First-principles data

We ran r2SCAN-L on Hf3Zr4N7 (R3) and found that its density of states within about 0.4 eV of the Fermi level is 0.336 states/eV per atom.